DFT results

1. RaCdTl (P6₃/mmc, hexagonal): r²SCAN theoretical density 8.30 g/cc, cohesive energy 1.90 eV atom⁻¹, Fermi-level density of states 0.22 per eV per atom
2. CaCoF4 (P2/c): PBE+U computed smallest valence-to-conduction band separation at the same k-point 3.94 eV
3. ScIrTe (F-43m, cubic): PBE formation enthalpy -0.89 eV atom⁻¹
4. Ba₂ScVO₆ (Fm-3m, cubic): r²SCAN mean atomic volume 13.0 Å^3/atom
5. K2FeAuF6 (I4/mmm): r²SCAN+U formation enthalpy -2.35 eV atom⁻¹
6. Rb₂NaMnF₆ (I4/mmm, tetragonal): r²SCAN+U+rVV10 formation enthalpy -3.04 eV atom⁻¹
7. Rb₂TlScI₆ (Fm-3m, cubic): HSEsol computed band gap Eg 3.31 eV
8. Lu₂O₂Se (lutetium oxyselenide) (P-3m1, trigonal): HSE06 computed band gap Eg 3.09 eV